Calculations on a Ga atom (bonded to 5 O; 3.91 Å from the defect) at interstitial H (charge -1; as a hydroxyl; nearest metals Ga at 2.5 Å, Ga at 2.5 Å, Ga at 2.5 Å, Zn at 2.6 Å and Ga at 3.2 Å) in amorphous oxide of Ga and Zn in the atomic ratio 5:1 with r²SCAN (remark: not checked against measurements; a learned potential made the glass; metals trap two of the electrons; without the cell's charged background, about 0.2 eV higher per unit of positive charge; with the core hole its sign may differ) yield a Ga 1s binding energy shift without final-state effects, relative to the Ga average in the defect-free film of -0.43 eV and an initial-state ΔBE(Ga 1s) vs. the same atom without the defect of 0.12 eV.
Calculations on a Ga atom (with a share of the trapped electrons; neighbours O at 1.86, 1.88 and 2.13 Å; nearest metal Ga at 2.58 Å; 1.56 Å from the defect) at an O vacancy holding one H (charge -1; as H on metal; the missing O was bonded to 1 In and 2 Ga; nearest metals Ga at 1.6 Å, Ga at 1.6 Å, In at 2.3 Å, In at 3.4 Å and Ga at 3.6 Å) in amorphous oxide of In and Ga in the atomic ratio 1:1 with r²SCAN (remark: not checked against measurements; a learned potential made the glass; metals trap two of the electrons, and in HSE06 such forms are almost never as stable as charge +1; without the cell's charged background, about 0.2 eV higher per unit of positive charge; with the core hole its sign may differ) yield a Ga 1s binding energy shift without final-state effects, relative to the Ga average in the defect-free film of 0.18 eV and an initial-state ΔBE(Ga 1s) vs. the same atom without the defect of -0.05 eV.
Calculations on a Ga atom (bonded to 4 O; to 5 O without the defect; 3.49 Å from the defect) at interstitial H (charge -1; as H on metal; nearest metals Zn at 1.6 Å, Zn at 1.7 Å, Ga at 3.2 Å, Ga at 3.2 Å and Ga at 3.5 Å) in amorphous oxide of Ga and Zn in the atomic ratio 1:1 with r²SCAN (remark: not checked against measurements; a learned potential made the glass; usually not the lowest form at this charge; includes a lasting rearrangement of the glass; without the cell's charged background, about 0.2 eV higher per unit of positive charge; with the core hole its sign may differ) yield a Ga 1s binding energy shift without final-state effects, relative to the Ga average in the defect-free film of -0.22 eV and an initial-state ΔBE(Ga 1s) vs. the same atom without the defect of -0.02 eV.
Calculations on a Ga atom (bonded to 4 O; 3.12 Å from the defect) at an O vacancy holding two H (charge 0; as two H on metals; the missing O was bonded to 1 Ga and 3 Zn; nearest metals Ga at 1.7 Å, Zn at 2.2 Å, Zn at 2.4 Å, Zn at 2.5 Å and Zn at 3.3 Å) in amorphous oxide of Ga and Zn in the atomic ratio 1:2 with r²SCAN (remark: not checked against measurements; a learned potential made the glass; includes a lasting rearrangement of the glass; with the core hole its sign may differ) yield a Ga 1s binding energy shift without final-state effects, relative to the Ga average in the defect-free film of -0.42 eV and an initial-state ΔBE(Ga 1s) vs. the same atom without the defect of 0.13 eV.
With r²SCAN, we obtain for a Ga atom (bonded to 4 O; 3.65 Å from the defect) at an O vacancy (charge +2; the missing O was bonded to 2 Ga and 1 Zn; nearest metals Zn at 2.2 Å, In at 2.5 Å, Ga at 2.7 Å, Ga at 3.0 Å and Zn at 3.2 Å) in amorphous indium gallium zinc oxide with an atomic ratio of In:Ga:Zn = 2:3:1 (remark: not checked against measurements; a learned potential made the glass; without the cell's charged background, about 0.2 eV higher per unit of positive charge; with the core hole its sign may differ) a Ga 1s binding energy shift without final-state effects, relative to the Ga average in the defect-free film of 0.32 eV and an initial-state ΔBE(Ga 1s) vs. the same atom without the defect of 0.07 eV.
With r²SCAN, we obtain for a Ga atom (bonded to 4 O; 3.53 Å from the defect) at an O vacancy holding one H (charge -1; as H on metal; the missing O was bonded to 1 In and 2 Zn; nearest metals Zn at 1.8 Å, Zn at 2.0 Å, In at 2.1 Å, In at 3.3 Å and Ga at 3.4 Å) in amorphous indium gallium zinc oxide with an atomic ratio of In:Ga:Zn = 3:1:2 (remark: not checked against measurements; a learned potential made the glass; it may ionize in a larger cell; metals trap two of the electrons, and in HSE06 such forms are almost never as stable as charge +1; without the cell's charged background, about 0.2 eV higher per unit of positive charge; with the core hole its sign may differ) a Ga 1s binding energy shift without final-state effects, relative to the Ga average in the defect-free film of 0.35 eV and an initial-state ΔBE(Ga 1s) vs. the same atom without the defect of -0.06 eV.
Calculations on a Ga atom (bonded to 6 O; to 5 O without the defect; 2.62 Å from the defect) at an O vacancy holding two H (charge +2; as one H on metal and a hydroxyl; the missing O was bonded to 1 In and 2 Ga; nearest metals Ga at 1.8 Å, Ga at 1.9 Å, In at 2.5 Å, Ga at 3.2 Å and Ga at 3.6 Å) in amorphous oxide of In and Ga in the atomic ratio 1:5 with r²SCAN (remark: not checked against measurements; a learned potential made the glass; without the cell's charged background, about 0.2 eV higher per unit of positive charge; with the core hole its sign may differ) yield a Ga 1s binding energy shift without final-state effects, relative to the Ga average in the defect-free film of -0.23 eV and an initial-state ΔBE(Ga 1s) vs. the same atom without the defect of 0.23 eV.
With r²SCAN, we obtain for a Ga atom (neighbours O at 1.89, 1.93, 2.02 and 2.06 Å; H at 1.60 Å; nearest metal In at 3.05 Å; 1.6 Å from the defect) at an O vacancy holding one H (charge +1; as H on metal; the missing O was bonded to 2 Ga; nearest metals Ga at 1.8 Å, Ga at 2.4 Å, Zn at 2.7 Å, Ga at 2.9 Å and Zn at 3.0 Å) in amorphous indium gallium zinc oxide with an atomic ratio of In:Ga:Zn = 1:4:1 (remark: not checked against measurements; a learned potential made the glass; without the cell's charged background, about 0.2 eV higher per unit of positive charge; with the core hole its sign may differ) a Ga 1s binding energy shift without final-state effects, relative to the Ga average in the defect-free film of 0.16 eV and an initial-state ΔBE(Ga 1s) vs. the same atom without the defect of 0.29 eV.
With r²SCAN, we obtain for a Ga atom (bonded to 4 O; 3.86 Å from the defect) at interstitial H (charge -1; as a hydroxyl; nearest metals Ga at 2.3 Å, Zn at 2.4 Å, In at 2.9 Å, Zn at 3.1 Å and In at 3.3 Å) in amorphous indium gallium zinc oxide with an atomic ratio of In:Ga:Zn = 2:1:2 (remark: not checked against measurements; a learned potential made the glass; the structure isn't a minimum in HSE06; metals trap two of the electrons, and in HSE06 such forms are almost never as stable as charge +1; includes a lasting rearrangement of the glass; without the cell's charged background, about 0.2 eV higher per unit of positive charge; with the core hole its sign may differ) a Ga 1s binding energy shift without final-state effects, relative to the Ga average in the defect-free film of -0.07 eV and an initial-state ΔBE(Ga 1s) vs. the same atom without the defect of -0.27 eV.
With r²SCAN, we obtain for a Ga atom (bonded to 5 O; 2.57 Å from the defect) at interstitial H (charge +1; as a hydroxyl; nearest metals Ga at 2.4 Å, Ga at 2.6 Å, Ga at 2.8 Å, In at 3.1 Å and Zn at 3.1 Å) in amorphous indium gallium zinc oxide with an atomic ratio of In:Ga:Zn = 2:1:1 (remark: not checked against measurements; a learned potential made the glass; without the cell's charged background, about 0.2 eV higher per unit of positive charge; with the core hole its sign may differ) a Ga 1s binding energy shift without final-state effects, relative to the Ga average in the defect-free film of 0.14 eV and an initial-state ΔBE(Ga 1s) vs. the same atom without the defect of 0.01 eV.
Calculations on a Ga atom (bonded to 4 O; 3.97 Å from the defect) at an O vacancy holding one H (charge -1; as H on metal; the missing O was bonded to 1 Ga and 2 Zn; nearest metals Zn at 1.2 Å, Zn at 1.8 Å, Ga at 1.9 Å, Zn at 3.3 Å and Ga at 3.8 Å) in amorphous InGaZnO4 of low density (5.53 g/cm³) with r²SCAN (remark: not checked against measurements; a learned potential made the glass; it may ionize in a larger cell; metals trap two of the electrons, and in HSE06 such forms are almost never as stable as charge +1; without the cell's charged background, about 0.2 eV higher per unit of positive charge; with the core hole its sign may differ) yield a Ga 1s binding energy shift without final-state effects, relative to the Ga average in the defect-free film of 0.04 eV and an initial-state ΔBE(Ga 1s) vs. the same atom without the defect of -0.11 eV.
With r²SCAN, we obtain for a Ga atom (bonded to 4 O; 3.33 Å from the defect) at an O vacancy holding one H (charge -1; as H on metal; the missing O was bonded to 1 In and 2 Zn; nearest metals Zn at 1.7 Å, Zn at 1.9 Å, In at 2.3 Å, Ga at 3.3 Å and Ga at 3.7 Å) in amorphous indium gallium zinc oxide with an atomic ratio of In:Ga:Zn = 1:2:1 (remark: not checked against measurements; a learned potential made the glass; metals trap two of the electrons, and in HSE06 such forms are almost never as stable as charge +1; without the cell's charged background, about 0.2 eV higher per unit of positive charge; with the core hole its sign may differ) a Ga 1s binding energy shift without final-state effects, relative to the Ga average in the defect-free film of 0.53 eV and an initial-state ΔBE(Ga 1s) vs. the same atom without the defect of 0.05 eV.
With r²SCAN, we obtain for a Ga atom (bonded to 5 O; 2.49 Å from the defect) at an O vacancy holding one H (charge -1; as H on metal; the missing O was bonded to 3 In and 1 Ga; nearest metals In at 2.1 Å, In at 2.2 Å, Ga at 2.5 Å, In at 2.7 Å and In at 3.6 Å) in amorphous In-Ga oxide (In:Ga = 3:1) (remark: not checked against measurements; a learned potential made the glass; it may ionize in a larger cell; metals trap two of the electrons, and in HSE06 such forms are almost never as stable as charge +1; without the cell's charged background, about 0.2 eV higher per unit of positive charge; with the core hole its sign may differ) a Ga 1s binding energy shift without final-state effects, relative to the Ga average in the defect-free film of 0.44 eV and an initial-state ΔBE(Ga 1s) vs. the same atom without the defect of 0.31 eV.
With r²SCAN, we obtain for a Ga atom (bonded to 4 O; 2.43 Å from the defect) at an O vacancy with one H 3.8 Å away (charge -1; as H on metal; the missing O was bonded to 3 Ga; the metals nearest to the vacant site are Ga at 1.4 Å, In at 2.1 Å, Zn at 2.4 Å, Ga at 3.3 Å and Ga at 3.4 Å) in amorphous In-Ga-Zn oxide (In:Ga:Zn = 1:3:2) (remark: not checked against measurements; a learned potential made the glass; metals trap two of the electrons, and in HSE06 such forms are almost never as stable as charge +1; without the cell's charged background, about 0.2 eV higher per unit of positive charge; with the core hole its sign may differ) a Ga 1s binding energy shift without final-state effects, relative to the Ga average in the defect-free film of -0.01 eV and an initial-state ΔBE(Ga 1s) vs. the same atom without the defect of -0.15 eV.
Calculations on a Ga atom (bonded to 5 O; 3.75 Å from the defect) at interstitial H (charge -1; as H on metal; nearest metals Ga at 1.7 Å, In at 1.9 Å, In at 2.9 Å, In at 3.2 Å and Ga at 3.6 Å) in amorphous oxide of In and Ga in the atomic ratio 2:1 with r²SCAN (remark: not checked against measurements; a learned potential made the glass; usually not the lowest form at this charge; without the cell's charged background, about 0.2 eV higher per unit of positive charge; with the core hole its sign may differ) yield a Ga 1s binding energy shift without final-state effects, relative to the Ga average in the defect-free film of 0.08 eV and an initial-state ΔBE(Ga 1s) vs. the same atom without the defect of 0.03 eV.
Calculations on a Ga atom (neighbours O at 1.84 and 1.88 Å; H at 1.56 and 1.67 Å; nearest metal Zn at 2.93 Å; 1.55 Å from the defect) at an O vacancy holding two H (charge 0; as two H on metals; the missing O was bonded to 1 In, 1 Ga and 2 Zn; nearest metals Ga at 1.6 Å, Zn at 1.9 Å, In at 2.5 Å, Zn at 2.7 Å and Zn at 3.4 Å) in amorphous indium gallium zinc oxide with an atomic ratio of In:Ga:Zn = 4:2:3 with r²SCAN (remark: not checked against measurements; a learned potential made the glass; with the core hole its sign may differ) yield a Ga 1s binding energy shift without final-state effects, relative to the Ga average in the defect-free film of 0.26 eV and an initial-state ΔBE(Ga 1s) vs. the same atom without the defect of 0.31 eV.
Calculations on a Ga atom (bonded to 4 O; 3.80 Å from the defect) at interstitial H (charge -1; as a hydroxyl; nearest metals Ga at 2.5 Å, Ga at 2.5 Å, Ga at 2.7 Å, Ga at 3.2 Å and Ga at 3.2 Å) in Ga2O3 in the amorphous phase with r²SCAN (remark: not checked against measurements; a learned potential made the glass; metals trap two of the electrons; without the cell's charged background, about 0.2 eV higher per unit of positive charge; with the core hole its sign may differ) yield a Ga 1s binding energy shift without final-state effects, relative to the Ga average in the defect-free film of 0.29 eV and an initial-state ΔBE(Ga 1s) vs. the same atom without the defect of -0.16 eV.
With r²SCAN, we obtain for a Ga atom (bonded to 5 O; 3.15 Å from the defect) at an O vacancy with two H 3.6 and 3.9 Å away (charge +2; as one H on metal and a hydroxyl; the missing O was bonded to 1 In and 3 Zn; the metals nearest to the vacant site are Zn at 1.7 Å, Zn at 2.2 Å, Zn at 2.2 Å, In at 2.5 Å and Zn at 3.0 Å) in amorphous indium gallium zinc oxide with an atomic ratio of In:Ga:Zn = 2:1:3 (remark: not checked against measurements; a learned potential made the glass; without the cell's charged background, about 0.2 eV higher per unit of positive charge; with the core hole its sign may differ) a Ga 1s binding energy shift without final-state effects, relative to the Ga average in the defect-free film of -0.17 eV and an initial-state ΔBE(Ga 1s) vs. the same atom without the defect of 0.07 eV.
Calculations on a Ga atom (with a share of the trapped electrons; neighbours O at 1.87, 1.97 and 1.99 Å; nearest metal Ga at 2.67 Å; 1.71 Å from the defect) at an O vacancy (charge 0; the missing O was bonded to 3 Ga; nearest metals Ga at 1.6 Å, Ga at 1.7 Å, Ga at 2.3 Å, Ga at 2.9 Å and Ga at 3.1 Å) in amorphous oxide of In and Ga in the atomic ratio 1:2 with r²SCAN (remark: not checked against measurements; a learned potential made the glass; with the core hole its sign may differ) yield a Ga 1s binding energy shift without final-state effects, relative to the Ga average in the defect-free film of 0.25 eV and an initial-state ΔBE(Ga 1s) vs. the same atom without the defect of 0.05 eV.
With r²SCAN, we obtain for a Ga atom (bonded to 4 O; 3.24 Å from the defect) at interstitial H (charge -1; as a hydroxyl; nearest metals Ga at 2.5 Å, In at 2.6 Å, In at 2.7 Å, Zn at 2.8 Å and In at 2.8 Å) in amorphous In-Ga-Zn oxide (In:Ga:Zn = 3:1:1) (remark: not checked against measurements; a learned potential made the glass; it may ionize in a larger cell; metals trap two of the electrons, and in HSE06 such forms are almost never as stable as charge +1; without the cell's charged background, about 0.2 eV higher per unit of positive charge; with the core hole its sign may differ) a Ga 1s binding energy shift without final-state effects, relative to the Ga average in the defect-free film of -0.01 eV and an initial-state ΔBE(Ga 1s) vs. the same atom without the defect of 0.03 eV.
With r²SCAN, we obtain for a Ga atom (bonded to 4 O; 2.68 Å from the defect) at interstitial H (charge -1; as a hydroxyl; nearest metals In at 2.6 Å, In at 2.6 Å, In at 2.6 Å, Ga at 2.7 Å and Zn at 2.9 Å) in amorphous indium gallium zinc oxide with an atomic ratio of In:Ga:Zn = 5:1:6 (remark: not checked against measurements; a learned potential made the glass; it may ionize in a larger cell; metals trap two of the electrons, and in HSE06 such forms are almost never as stable as charge +1; includes a lasting rearrangement of the glass; without the cell's charged background, about 0.2 eV higher per unit of positive charge; with the core hole its sign may differ) a Ga 1s binding energy shift without final-state effects, relative to the Ga average in the defect-free film of 0.27 eV and an initial-state ΔBE(Ga 1s) vs. the same atom without the defect of 0.02 eV.
Calculations on a Ga atom (neighbours O at 1.82, 1.83 and 1.88 Å; H at 1.67 Å; nearest metal Ga at 2.78 Å; 1.67 Å from the defect) at an O vacancy holding one H (charge -1; as H on metal; the missing O was bonded to 2 In and 2 Ga; nearest metals Ga at 1.7 Å, Ga at 1.9 Å, In at 2.9 Å, In at 3.4 Å and In at 3.4 Å) in amorphous In-Ga-Zn oxide (In:Ga:Zn = 3:2:1) with r²SCAN (remark: not checked against measurements; a learned potential made the glass; it may ionize in a larger cell; metals trap two of the electrons, and in HSE06 such forms are almost never as stable as charge +1; includes a lasting rearrangement of the glass; without the cell's charged background, about 0.2 eV higher per unit of positive charge; with the core hole its sign may differ) yield a Ga 1s binding energy shift without final-state effects, relative to the Ga average in the defect-free film of 0.77 eV and an initial-state ΔBE(Ga 1s) vs. the same atom without the defect of 0.52 eV.
Calculations on a Ga atom (bonded to 4 O; 2.86 Å from the defect) at interstitial H (charge -1; as a hydroxyl; nearest metals Ga at 2.4 Å, Zn at 2.5 Å, Ga at 2.7 Å, Zn at 2.8 Å and Ga at 2.9 Å) in amorphous oxide of Ga and Zn in the atomic ratio 2:1 with r²SCAN (remark: not checked against measurements; a learned potential made the glass; metals trap two of the electrons; includes a lasting rearrangement of the glass; without the cell's charged background, about 0.2 eV higher per unit of positive charge; with the core hole its sign may differ) yield a Ga 1s binding energy shift without final-state effects, relative to the Ga average in the defect-free film of 0.23 eV and an initial-state ΔBE(Ga 1s) vs. the same atom without the defect of 0.14 eV.
With r²SCAN, we obtain for a Ga atom (bonded to 4 O; 3.87 Å from the defect) at an O vacancy holding one H (charge +1; as H on metal; the missing O was bonded to 1 Ga and 2 Zn; nearest metals Zn at 1.7 Å, Zn at 1.9 Å, Ga at 2.4 Å, Zn at 2.8 Å and Zn at 2.8 Å) in amorphous oxide of Ga and Zn in the atomic ratio 1:5 (remark: not checked against measurements; a learned potential made the glass; without the cell's charged background, about 0.2 eV higher per unit of positive charge; with the core hole its sign may differ) a Ga 1s binding energy shift without final-state effects, relative to the Ga average in the defect-free film of 0.00 eV and an initial-state ΔBE(Ga 1s) vs. the same atom without the defect of -0.03 eV.